formula & space group & case & functional & remark & result \\
\hline
Al1 C1 V2 & P63/mmc, No. 194 & Cl(i) migration, slowest direction, parallel to [001] & RPBE + harmonic transition-state theory on rescaled r²SCAN geometries and vibrations & not checked against measurements; one saddle of the network is mostly a move of host atoms, with an assumed prefactor; most of the impurity would be trapped at vacancies, so a measured diffusivity would be lower & base-10 logarithm of the diffusivity D (m²/s) at 100 °C -66.5; base-10 logarithm of the diffusivity D (m²/s) at 400 °C -39.3; base-10 logarithm of the diffusivity D (m²/s) at 800 °C -26.7; diffusion activation energy Q (from the slope of the Arrhenius plot at 400 °C) 4.52 eV; log10 D0 (D0 in m²/s, T = 400 °C) -5.4 \\
C1 W1 & P-6m2, No. 187 & Ar(i) migration, Ar on the C site with that C atom displaced, slowest direction (nearly isotropic) & PBEsol + harmonic transition-state theory on rescaled r²SCAN geometries and vibrations & not checked against measurements; the small cell strains the interstitial, raising its energy; the small cell strains the saddle, raising its energy; most of the impurity would be trapped at vacancies, so a measured diffusivity would be lower & base-10 logarithm of the diffusivity D (m²/s) at 100 °C -48.5; base-10 logarithm of the diffusivity D (m²/s) at 400 °C -29.8; base-10 logarithm of the diffusivity D (m²/s) at 800 °C -21.1; diffusion activation energy Q (from the slope of the Arrhenius plot at 400 °C) 3.11 eV; log10 D0 (D0 in m²/s, T = 400 °C) -6.5 \\
IrO2 & P42/mnm & I migration by the interstitial mechanism, in the slowest direction, within the (001) plane & r²SCAN+rVV10 + harmonic transition-state theory on rescaled r²SCAN geometries and vibrations & not checked against measurements; the small cell strains the interstitial, raising its energy; in at least one functional the barrier is too small to resolve; most of the impurity would be trapped at vacancies, so a measured diffusivity would be lower; reaching this path from the most stable site may cost more & base-10 logarithm of the diffusivity D (m²/s) at 100 °C -27.6; base-10 logarithm of the diffusivity D (m²/s) at 400 °C -18.2; base-10 logarithm of the diffusivity D (m²/s) at 800 °C -13.8; diffusion activation energy Q (from the slope of the Arrhenius plot at 400 °C) 1.56 eV; log10 D0 (D0 in m²/s, T = 400 °C) -6.5 \\
MoN & Pnma & Br migration by the interstitial mechanism, at rest Br takes a site of N and pushes that atom out, in the fastest direction, along [010] & PBEsol + harmonic transition-state theory on rescaled r²SCAN geometries and vibrations & not checked against measurements; the small cell strains the interstitial, raising its energy; the small cell strains the saddle, raising its energy; the barrier along one axis is at rougher settings; one hop wasn't confirmed by a DFT saddle, so a barrier may be higher; a lower path may have been missed; most of the impurity would be trapped at vacancies, so a measured diffusivity would be lower & base-10 logarithm of the diffusivity D (m²/s) at 100 °C -74.2; base-10 logarithm of the diffusivity D (m²/s) at 400 °C -44.3; base-10 logarithm of the diffusivity D (m²/s) at 800 °C -30.4; diffusion activation energy Q (from the slope of the Arrhenius plot at 400 °C) 4.97 eV; log10 D0 (D0 in m²/s, T = 400 °C) -7.1 \\
RhSi & Pnma & He migration by the interstitial mechanism, on the way He takes a site of Si and pushes that atom out, in the slowest direction, along [100] & r²SCAN+rVV10 + harmonic transition-state theory on rescaled r²SCAN geometries and vibrations & not checked against measurements & base-10 logarithm of the diffusivity D (m²/s) at 100 °C -22.5; base-10 logarithm of the diffusivity D (m²/s) at 400 °C -14.9; base-10 logarithm of the diffusivity D (m²/s) at 800 °C -11.5; diffusion activation energy Q (from the slope of the Arrhenius plot at 400 °C) 1.25 eV; log10 D0 (D0 in m²/s, T = 400 °C) -5.6 \\
Pd & Fm-3m, No. 225 & Br(i) migration & r²SCAN + harmonic transition-state theory & not checked against measurements; run without spin, though r2SCAN would give the crystal moments; the small cell strains the interstitial, raising its energy; the small cell strains the saddle, raising its energy; the barrier differs much at the rougher settings that chose the path; most of the impurity would be trapped at vacancies, so a measured diffusivity would be lower & base-10 logarithm of the diffusivity D (m²/s) at 100 °C -11.6; base-10 logarithm of the diffusivity D (m²/s) at 400 °C -9.0; base-10 logarithm of the diffusivity D (m²/s) at 800 °C -7.8; diffusion activation energy Q (from the slope of the Arrhenius plot at 400 °C) 0.43 eV; log10 D0 (D0 in m²/s, T = 400 °C) -5.8 \\
Si2 Zr1 & Cmcm, No. 63 & He(i) migration, slowest direction, parallel to [010] & r²SCAN + harmonic transition-state theory & not checked against measurements; most of the impurity would be trapped at vacancies, so a measured diffusivity would be lower; reaching this path from the most stable site may cost more & base-10 logarithm of the diffusivity D (m²/s) at 100 °C -31.0; base-10 logarithm of the diffusivity D (m²/s) at 400 °C -19.6; base-10 logarithm of the diffusivity D (m²/s) at 800 °C -14.3; diffusion activation energy Q (from the slope of the Arrhenius plot at 400 °C) 1.89 eV; log10 D0 (D0 in m²/s, T = 400 °C) -5.4 \\
Si2 Ta1 & P6222, No. 180 & B(i) migration, direction of maximum diffusivity, which lies in the (001) plane & r²SCAN + harmonic transition-state theory & not checked against measurements; most of the impurity would be trapped at vacancies, so a measured diffusivity would be lower & base-10 logarithm of the diffusivity D (m²/s) at 100 °C -33.3; base-10 logarithm of the diffusivity D (m²/s) at 400 °C -21.0; base-10 logarithm of the diffusivity D (m²/s) at 800 °C -15.3; diffusion activation energy Q (from the slope of the Arrhenius plot at 400 °C) 2.05 eV; log10 D0 (D0 in m²/s, T = 400 °C) -5.7 \\
W & Pm-3n, No. 223 & B(i) migration & RPBE + harmonic transition-state theory on rescaled r²SCAN geometries and vibrations & the same calculation in r2SCAN missed its lab check on diffusivities & base-10 logarithm of the diffusivity D (m²/s) at 100 °C -15.1; base-10 logarithm of the diffusivity D (m²/s) at 400 °C -11.3; base-10 logarithm of the diffusivity D (m²/s) at 800 °C -9.6; diffusion activation energy Q (from the slope of the Arrhenius plot at 400 °C) 0.63 eV; log10 D0 (D0 in m²/s, T = 400 °C) -6.6 \\
Co1 Si1 & P213, No. 198 & I(i) migration, in its equilibrium configuration I kicks out a host Si atom and occupies its site & r²SCAN+rVV10 + harmonic transition-state theory on rescaled r²SCAN geometries and vibrations & not checked against measurements; the small cell strains the interstitial, raising its energy; the small cell strains the saddle, raising its energy; one saddle of the network is mostly a move of host atoms, with an assumed prefactor; most of the impurity would be trapped at vacancies, so a measured diffusivity would be lower & base-10 logarithm of the diffusivity D (m²/s) at 100 °C -44.7; base-10 logarithm of the diffusivity D (m²/s) at 400 °C -28.3; base-10 logarithm of the diffusivity D (m²/s) at 800 °C -20.8; diffusion activation energy Q (from the slope of the Arrhenius plot at 400 °C) 2.72 eV; log10 D0 (D0 in m²/s, T = 400 °C) -8.0 \\
Al1 Rh1 & Pm-3m, No. 221 & He(i) migration & r²SCAN+rVV10 + harmonic transition-state theory on rescaled r²SCAN geometries and vibrations & not checked against measurements; most of the impurity would be trapped at vacancies, so a measured diffusivity would be lower & base-10 logarithm of the diffusivity D (m²/s) at 100 °C -12.4; base-10 logarithm of the diffusivity D (m²/s) at 400 °C -9.6; base-10 logarithm of the diffusivity D (m²/s) at 800 °C -8.3; diffusion activation energy Q (from the slope of the Arrhenius plot at 400 °C) 0.46 eV; log10 D0 (D0 in m²/s, T = 400 °C) -6.1 \\
an extra O atom in amorphous Ru70Ta30 & - & mean over cells, no tunneling & r²SCAN + harmonic transition-state theory & not checked against measurements; the glass itself settled at a site, which makes this unsure; a most stable site has a host atom moved to another place, and a lower one may have been missed; for H in metallic glasses such barriers are mostly above the measured ones; a learned potential made the glass; may be off by several orders of magnitude & decimal logarithm of diffusivity D in m²·s⁻¹ at T = 25 °C -41.1; decimal logarithm of diffusivity D in m²·s⁻¹ at T = 100 °C -34.2; decimal logarithm of diffusivity D in m²·s⁻¹ at T = 400 °C -22.0 \\
N1 Ta2 & P-31m, No. 162 & C(i) migration, resting configuration: C substituting for N, displaced N atom pushed off its site, minimum-diffusivity direction [001] & PBEsol + harmonic transition-state theory on rescaled r²SCAN geometries and vibrations & not checked against measurements; the lowest interstitial has a host atom off its site, which may take a high barrier to reach; in the undisturbed crystal it would dissolve less, bind to vacancies more strongly and perhaps move faster; reaching this path from the most stable site may cost more & base-10 logarithm of the diffusivity D (m²/s) at 100 °C -57.3; base-10 logarithm of the diffusivity D (m²/s) at 400 °C -34.5; base-10 logarithm of the diffusivity D (m²/s) at 800 °C -24.0; diffusion activation energy Q (from the slope of the Arrhenius plot at 400 °C) 3.78 eV; log10 D0 (D0 in m²/s, T = 400 °C) -6.2 \\
an extra C atom in amorphous Ti42Si8N50 & - & mean over cells, no tunneling & RPBE + harmonic transition-state theory on rescaled r²SCAN geometries and vibrations & not checked against measurements; the glass itself settled at a saddle, which makes this unsure; a most stable site has a host atom moved to another place, and a lower one may have been missed; for H in metallic glasses such barriers are mostly above the measured ones; a learned potential made the glass; may be off by several orders of magnitude & decimal logarithm of diffusivity D in m²·s⁻¹ at T = 25 °C -62.8; decimal logarithm of diffusivity D in m²·s⁻¹ at T = 100 °C -51.5; decimal logarithm of diffusivity D in m²·s⁻¹ at T = 400 °C -31.4 \\
Ru1 Si1 & Pm-3m, No. 221 & Ar(i) migration, in its equilibrium configuration Ar kicks out a host Si atom and occupies its site & r²SCAN + harmonic transition-state theory & not checked against measurements; the small cell strains the interstitial, raising its energy; the small cell strains the saddle, raising its energy; most of the impurity would be trapped at vacancies, so a measured diffusivity would be lower & base-10 logarithm of the diffusivity D (m²/s) at 100 °C -29.4; base-10 logarithm of the diffusivity D (m²/s) at 400 °C -19.7; base-10 logarithm of the diffusivity D (m²/s) at 800 °C -15.3; diffusion activation energy Q (from the slope of the Arrhenius plot at 400 °C) 1.60 eV; log10 D0 (D0 in m²/s, T = 400 °C) -7.8 \\
Ti2AlN & P63/mmc & Cl migration by the interstitial mechanism, in the fastest direction, within the (001) plane & RPBE + harmonic transition-state theory on rescaled r²SCAN geometries and vibrations & not checked against measurements; one saddle of the network is mostly a move of host atoms, with an assumed prefactor; most of the impurity would be trapped at vacancies, so a measured diffusivity would be lower & base-10 logarithm of the diffusivity D (m²/s) at 100 °C -24.2; base-10 logarithm of the diffusivity D (m²/s) at 400 °C -16.2; base-10 logarithm of the diffusivity D (m²/s) at 800 °C -12.4; diffusion activation energy Q (from the slope of the Arrhenius plot at 400 °C) 1.34 eV; log10 D0 (D0 in m²/s, T = 400 °C) -6.2 \\
RuTi & Pm-3m & Cl migration by the interstitial mechanism & PBEsol + harmonic transition-state theory on rescaled r²SCAN geometries and vibrations & not checked against measurements; most of the impurity would be trapped at vacancies, so a measured diffusivity would be lower & base-10 logarithm of the diffusivity D (m²/s) at 100 °C -22.6; base-10 logarithm of the diffusivity D (m²/s) at 400 °C -15.4; base-10 logarithm of the diffusivity D (m²/s) at 800 °C -12.0; diffusion activation energy Q (from the slope of the Arrhenius plot at 400 °C) 1.21 eV; log10 D0 (D0 in m²/s, T = 400 °C) -6.3 \\
Mo3 Si1 & Pm-3n, No. 223 & C(i) migration & PBEsol + harmonic transition-state theory on rescaled r²SCAN geometries and vibrations & not checked against measurements; most of the impurity would be trapped at vacancies, so a measured diffusivity would be lower & base-10 logarithm of the diffusivity D (m²/s) at 100 °C -10.2; base-10 logarithm of the diffusivity D (m²/s) at 400 °C -8.7; base-10 logarithm of the diffusivity D (m²/s) at 800 °C -7.9; diffusion activation energy Q (from the slope of the Arrhenius plot at 400 °C) 0.26 eV; log10 D0 (D0 in m²/s, T = 400 °C) -6.7 \\
single O atom inserted into amorphous Ni50Ta50 & - & mean across supercells, quantum tunneling not included & r²SCAN + harmonic transition-state theory & not checked against measurements; the glass itself settled at a site, which makes this unsure; a most stable site has a host atom moved to another place, and a lower one may have been missed; for H in metallic glasses such barriers are mostly above the measured ones; a learned potential made the glass; may be off by several orders of magnitude & decimal logarithm of diffusivity D in m²·s⁻¹ at T = 25 °C -42.3; decimal logarithm of diffusivity D in m²·s⁻¹ at T = 100 °C -35.1; decimal logarithm of diffusivity D in m²·s⁻¹ at T = 400 °C -22.4 \\
C1 Mo2 & Pbcn, No. 60 & S(i) migration, kick-out configuration with S in place of C at the energy minimum, transport along the fastest axis [001] & r²SCAN + harmonic transition-state theory & not checked against measurements; the lowest interstitial has a host atom off its site, which may take a high barrier to reach; in the undisturbed crystal it would dissolve less, bind to vacancies more strongly and perhaps move faster; one saddle of the network is mostly a move of host atoms, with an assumed prefactor; most of the impurity would be trapped at vacancies, so a measured diffusivity would be lower; reaching this path from the most stable site may cost more & base-10 logarithm of the diffusivity D (m²/s) at 100 °C -22.6; base-10 logarithm of the diffusivity D (m²/s) at 400 °C -15.5; base-10 logarithm of the diffusivity D (m²/s) at 800 °C -12.3; diffusion activation energy Q (from the slope of the Arrhenius plot at 400 °C) 1.16 eV; log10 D0 (D0 in m²/s, T = 400 °C) -6.9 \\
Mo1 Si2 & I4/mmm, No. 139 & F(i) migration, direction of maximum diffusivity, which lies in the (001) plane & r²SCAN + harmonic transition-state theory & not checked against measurements; most of the impurity would be trapped at vacancies, so a measured diffusivity would be lower & base-10 logarithm of the diffusivity D (m²/s) at 100 °C -13.9; base-10 logarithm of the diffusivity D (m²/s) at 400 °C -10.6; base-10 logarithm of the diffusivity D (m²/s) at 800 °C -9.1; diffusion activation energy Q (from the slope of the Arrhenius plot at 400 °C) 0.55 eV; log10 D0 (D0 in m²/s, T = 400 °C) -6.5 \\
Pt & Fm-3m, No. 225 & P(i) migration & RPBE + harmonic transition-state theory on rescaled r²SCAN geometries and vibrations & not checked against measurements; run without spin, though r2SCAN would give the crystal moments; the small cell strains the saddle, raising its energy; most of the impurity would be trapped at vacancies, so a measured diffusivity would be lower & base-10 logarithm of the diffusivity D (m²/s) at 100 °C -20.0; base-10 logarithm of the diffusivity D (m²/s) at 400 °C -13.8; base-10 logarithm of the diffusivity D (m²/s) at 800 °C -11.0; diffusion activation energy Q (from the slope of the Arrhenius plot at 400 °C) 1.03 eV; log10 D0 (D0 in m²/s, T = 400 °C) -6.2 \\
Ta & Im-3m, No. 229 & N(i) migration & r²SCAN+rVV10 + harmonic transition-state theory on rescaled r²SCAN geometries and vibrations & the same calculation in r2SCAN missed its lab check on diffusivities & base-10 logarithm of the diffusivity D (m²/s) at 100 °C -27.3; base-10 logarithm of the diffusivity D (m²/s) at 400 °C -18.1; base-10 logarithm of the diffusivity D (m²/s) at 800 °C -13.8; diffusion activation energy Q (from the slope of the Arrhenius plot at 400 °C) 1.53 eV; log10 D0 (D0 in m²/s, T = 400 °C) -6.6 \\
Hf & P63/mmc, No. 194 & Cl(i) migration, slowest direction, parallel to [001] & RPBE + harmonic transition-state theory on rescaled r²SCAN geometries and vibrations & not checked against measurements & base-10 logarithm of the diffusivity D (m²/s) at 100 °C -33.1; base-10 logarithm of the diffusivity D (m²/s) at 400 °C -21.0; base-10 logarithm of the diffusivity D (m²/s) at 800 °C -15.4; diffusion activation energy Q (from the slope of the Arrhenius plot at 400 °C) 2.01 eV; log10 D0 (D0 in m²/s, T = 400 °C) -6.0 \\